Q: What does PBE give for triclinic AlCo4PSi2 (P1, no. 1)?
A: The energy of formation is -0.6 eV per atom.

Task: estimate the r2SCAN result for Ca2N2(CN2) (C2/m).
Answer: energy of formation -0.8 eV per atom

Task: estimate the r2SCAN result for orthorhombic NbPtSi (Pnma, no. 62).
Answer: density 11.52 g/cm³, energy above competing phases -108 meV/atom, cohesive energy 6.46 eV/atom and states at Fermi level 0.49 per eV per atom

Q: What does r2SCAN give for orthorhombic La2O4Rh (Cmce, no. 64) (remark: the magnetic order is undecided)?
A: The largest atomic moment is 0.64 μB, the magnetisation is 0.11 T and the lead of parallel spins over the best other order is 0.0 meV per magnetic atom.